r²SCAN+rVV10 gives the reaction MoOCl3* + H2 → MoHOCl2* + HCl on hydroxylated monoclinic ZrO2(-111), with 4.5 bridging OH per nm², carrying the product of O-H* + MoOCl4 → O-MoOCl3* + HCl (1.33 nm² cell) a transition-state Bader charge of the reacting Mo atom of 2.48 e and a transition-state Bader charge of the reacting Cl atom of -0.40 e. r²SCAN+rVV10 predicts that the reaction MoO2Br2 → MoO2Br* + Br* at a full inhibitor layer of (dimethylamino)trimethylsilane (bound by SiMe3(NMe2) → SiC5H14N* + ½ H2; 2.0 per nm²), less one molecule per cell, on clean tungsten (110) surface (1.48 nm² supercell) has a transition-state Bader charge of the reacting Mo atom of 1.07 e and a transition-state Bader charge of the reacting Br atom of -0.55 e. r²SCAN+rVV10 gives the reaction Ru(tmm)(CO)3 → Ru(tmm)(CO)2* + CO* (Ru(tmm)(CO)3 = tricarbonyl(trimethylenemethane)ruthenium) at a full inhibitor layer of butanethiol (bound by BuSH → C4H9S* + ½ H2; 5.0 per nm²) on (2×1)-O/Mo(110) with 1/2 ML of O at 3-fold sites (1.82 nm² supercell) a transition-state Bader charge of the reacting Mo atom of 0.50 e, a transition-state Bader charge of the reacting Ru atom of 0.88 e and a transition-state Bader charge of the reacting C atom of 1.09 e. r²SCAN+rVV10 predicts that the reaction MoO(OH)(acac)2* + H2 → MoHO(acac)2* + H2O on AlN(0001), with NH2 on three in four of the top Al atoms and NH3 on the rest, carrying the product of N-H* + MoO2(acac)2 → N-MoO(OH)(acac)2* (1.00 nm² supercell) (remark: the polar slab has an unscreened field; the precursor's own reaction is doubtful; the reference surface relaxed to a lower form) has a transition-state Bader charge of the reacting Mo atom of 2.55 e and a transition-state Bader charge of the reacting O atom of -1.14 e.